Calculations on the band of the O-C stretch of CH3 bonded to O (one mode per cell) at the reacting site before the step OMe* → O* + CH3* (earlier: OMe is adsorbed alone) on pristine Ru(0001) (A_cell = 1.0 nm²) with DFT (PBEsol) (remark: not checked against measurements) yield an absolute IR intensity A per cell (E-field perpendicular to the surface) of 45 km/mol.
Calculations on the aqueous cleavage of the Si-Si bond of SiH3-SiH3 (a cluster model of silicon) by HF (6 further explicit waters, etchant at 1 mol/L, associative path) with ωB97M-V/SMD//B3LYP-D4 (remark: this method missed its lab check) yield a gas-phase electronic contribution to ΔG‡ at 25 °C of 75.2 kJ/mol, a solvation contribution to the Gibbs free energy of activation (implicit solvent, 25 °C) of -20.2 kJ/mol, a contribution of the zero-point energy change to the free energy of activation at 25 °C of -3.5 kJ/mol, a thermal enthalpy term ΔH‡_therm of the Gibbs energy of activation at 25 °C of 4.5 kJ/mol and an entropic contribution (−TΔS‡) to the Gibbs free energy of activation at 25 °C of 38.1 kJ/mol.
With PBEsol ΔSCF on r2SCAN+rVV10 geometries, we obtain for a Cl atom (bonded to Si, and to Ti of the surface; one of 2 alike) of intact adsorbed SiMe2Cl2 on bare TiN(100) surface (surface coverage 0.86 nm⁻²) (remark: not checked against measurements; partly dissociated, with a bond stretched by over 18%; at best metastable, as a reacted form is lower) a core-level Cl 2p3/2 binding-energy shift (relative to Cl bonded to Si in gaseous SiMe2Cl2, after adding the adsorbate-free surface's work function) of -3.68 eV.
With r2SCAN meta-GGA, we obtain for H diffusion along the coincidence interface of Cu(111) with Ta-terminated trigonal Ta2N(0001) (13:9 coincidence cell, rotation angle 13.9°, Ta₂N strained by -1.2% and -1.2%) (remark: this method missed its lab check; an idealized interface) a segregation energy from the Cu lattice interior, most stable bulk site as reference (negative = stable segregation) of -0.50 eV.
Calculations on the etch step *WOCl3 + *Cl → WOCl4(g) (the W is an adatom, and takes Cl from the terrace) on W(110) with 5.3 Cl per nm² on its terrace (1.13 nm² cell) with RPBE//r2SCAN+rVV10 (remark: not checked against measurements) yield a reverse barrier height referenced to the adsorbed products of 0.06 eV.
Calculations on atomic Al adsorbed on Al/Ir-terminated IrAl(110) precovered with 7.8 Cl per nm² (lateral cell area: 1.02 nm²) with RPBE//rev-vdW-DF2 (remark: the same calculation in rev-vdW-DF2 missed its lab check on clean surfaces; the surface itself rearranges; the layer rearranges into a higher form than its reference, and a lower one may exist; an adsorbed state may be short-lived) yield a formation energy, Al(s) reference of 1.26 eV and an E_ads − E_ads(clean surface), positive if weaker of 1.93 eV.
Calculations on extra O atom at an interstitial site near the amorphous HfO₂/amorphous Al₂O₃ interface (d = 3.2 Å from interface 2 (a-HfO₂ side), Al_1Hf_1O_1 neighbour shell at q = +2, Al_1Hf_2 at q = -2) with TASK (remark: one site in one model; a metastable level in HSE06; the same calculation in HSE06 missed its lab check) yield an ε(0/-1) − E_VBM, a-HfO₂ of 1.16 eV.
With ωB97X-D3(BJ), we obtain for gaseous Y(NMe2)3 (name: tris(dimethylamido)yttrium) an Y(center)–N(ligand) distance of 2.155 Å and a N–Y–N angle of 120 degrees.
Calculations on the [VO(C₂H₅O₇P₂)(OH)(H₂O)₂]²⁻ anion in water (distorted octahedral, doublet, ligand bound by 2 phosphoryl O, protonated at alcohol O and phosphoryl O; ligand, in any protonation state: 1-hydroxyethane-1,1-diphosphonate) with ωB97M-V/SMD//B3LYP-D4 with no outer waters yield a spin population on V of 1.09.
With ωB97X-D3(BJ), we obtain for the gas-phase formation of SiH₂Br₂ and BH₂Br from SiHBr₃ and BH₃ via ligand exchange a molar activation entropy from infinitely separated reactants along the singlet reaction path at 1 bar and 298 K of -146.7 J/(mol K) and a ZPE(TS) − ΣZPE(isolated reactants) for the singlet path of 13.3 kJ/mol.
Calculations on the aqueous cleavage of the Si-O bond of Si(C(CH3)3)(OH)2-OSiH3 (a cluster model of a low-k film or a silane's monolayer) by acid hydrolysis with H3O⁺ (3 added explicit waters, c(etchant) = 1 mol/L, along the associative path) with r2SCAN-D4/SMD//B3LYP-D4 (remark: this method missed its lab check; in ωB97M-V/SMD it lies below a neighboring minimum, so is no barrier from that side; probably too high, as the hydronium must stay beside the bond) yield a ΔG of TS2 vs. separated reactants (Si–O cleavage, 25 °C) of 98.8 kJ/mol.
With HSE06 hybrid DFT, we obtain for the Mg(Si)–Mg(Si) center in 4H-silicon carbide (one Si(h) and one Si(k) site, total magnetic moment 5 μB in charge state +1 and 4 μB in charge state 0, metastable configuration for charge 0) (remark: the spin is unsure; such values missed their lab check) an emission FWHM at 0 K for electron capture in charge state +1 of 0.27 eV.
With RPBE//rev-vdW-DF2, we obtain for adsorbed HCOO on Rh(211) bearing 1.7 preadsorbed 1,1,1,5,5,5-hexafluoroacetylacetonate (hfac) groups per nm² (1.78 nm² cell, hfac: hexafluoroacetylacetonate) (remark: the same calculation in rev-vdW-DF2 missed its lab check on clean surfaces; the layer has a lower arrangement that the search missed; the search may have missed a lower arrangement of the layer; the clean surface's cell may differ in width) an E_ads − E_ads(clean surface), positive if weaker of 0.03 eV.
With RPBE-D3(0) on r2SCAN+rVV10 geometries, we obtain for a single C atom on a freestanding 1H-WSe₂ monolayer with one Se vacancy in the top surface (remark: r2SCAN+rVV10 missed the one such barrier measured; bonds of the sheet break open; partly strain, at r2SCAN+rVV10's lattice constant) a ΔE from the free atom to the saddle point for through-sheet diffusion of -2.47 eV.
Calculations on MeOH adsorbed on bare tetragonal W2N(001), of the β-Mo2N type (coverage 0.68 per nm², intact) with rev-vdW-DF2 (remark: the surface is metastable, as it has a lower form) yield a shortest bond from adsorbate O to surface W of 2.22 Å.
Calculations on cadmium diffusion via vacancies in hafnium nitride (HfN) (Fm3̄m, cubic) (Hf-site substitutional–vacancy pair, vacancy also on the Hf site) with r2SCAN meta-GGA yield a net Bader charge of the Cd atom in the transition state of 0.94 e, a magnetic moment of Cd at the transition state of 0 μB, a V_rel (saddle point) of 7.7 Å^3, a minimum Cd-N distance at the transition state of 2.18 Å and a minimum Cd-Hf distance at the transition state of 2.64 Å.
With HSE06 on r2SCAN geometries, we obtain for an O atom (bonded to 4 In; to 3 In without the defect; 2.44 Å from the defect) at an O vacancy with one H 2.5 Å away (charge -1; as H on metal; the missing O was bonded to 4 In; the metals nearest to the vacant site are In at 1.9 Å, In at 2.0 Å, In at 2.0 Å, In at 2.4 Å and In at 3.7 Å) in a-In–Ga–Zn–O with cation ratio In:Ga:Zn = 4:1:1 (remark: such values missed their lab check; a learned potential made the glass; the structure isn't a minimum in HSE06; it may ionize in a larger cell; metals trap two of the electrons, and in HSE06 such forms are almost never as stable as charge +1; includes a lasting rearrangement of the glass) a C_Q(¹⁷O) of 3.13 MHz.
With DFT (PBEsol), we obtain for W_6 cluster on the clean IrO₂(110) surface (adsorbed without reacting with the surface) (remark: the same calculation in r2SCAN+rVV10 missed its lab check; may include a change of the surface itself; a larger cell may hold a lower, longer shape; rests on an intact structure that is metastable against reacting with the surface; the thin slab distorts) an E(heaped or upright) − E(flat-lying) of -0.65 eV.
With r2SCAN+rVV10, we obtain for a gain peak (mostly the symmetric C-H stretch of CH3 bonded to C) in the infrared difference spectrum (after less before, reacting groups only, field normal to the surface, 20 cm-1 line width) of the step ZnEt2 → ZnEt* + Et* on pristine Ir(111) (A_cell = 1.0 nm²) (remark: such values missed their lab check in r2SCAN+rVV10; noisy force constants; the product may have lower forms) a harmonic frequency of 2987 cm-1.
With r2SCAN on r2SCAN+rVV10 geometries, we obtain for the 7-cation-layer free-standing (0001) slab of hexagonal wurtzite GaN (P63mc) (2×2 cell of 35 Å², terminated by 3 OH⁻ (positive face) and 3 H⁺ (negative face), with 1 Ga replaced by In in the middle layers) (remark: not checked against measurements) a solution energy (taking up wurtzite InN and giving off wurtzite GaN) of 0.542 eV per In.
Calculations on SiMe3(NMe2) adsorbed on fluorinated bixbyite Y2O3(111), with 9.3 F per nm² (coverage 0.52 per nm², intact) with r2SCAN+rVV10 (remark: one of several forms of this termination) yield a shortest bond from adsorbate N to surface Y of 2.71 Å, a largest change in silicon-nitrogen bond length on adsorption of 0.066 Å and a largest change in carbon-nitrogen bond length on adsorption of 0.033 Å.
With PBEsol on r2SCAN+rVV10 geometries, we obtain for a shorted capacitor of polar (Pca21) Hf0.5Zr0.5O2 (001) between Mo(110) electrodes (8 cation planes thick, ordered alloy, bcc Mo strained to fit the film, abrupt single-domain model, polarization counted from cubic fluorite, with Ta in place of all the outermost cations and 1/2 O added for each outermost cation at its top interface, polarized away from the top interface) (remark: not checked against measurements) a through-thickness electric field in the film (positive along P, negative against it) of -3.4 MV/cm.
Calculations on adsorbed methanol on the bare (100) surface of nickel (undissociated, 1.04 molecules/nm²) with RPBE yield a shortest bond from adsorbate O to surface Ni of 2.19 Å.
Calculations on gaseous ScCp2Br (name: bromobis(cyclopentadienyl)scandium) with ωB97M-V//ωB97X-D3(BJ) (remark: not checked against measurements) yield an IE_v of 8.30 eV, an adiabatic IP of 8.09 eV, a vertical first electron affinity of 0.54 eV, an adiabatic electron affinity (AEA) of 0.81 eV and an anion VDE of 0.83 eV.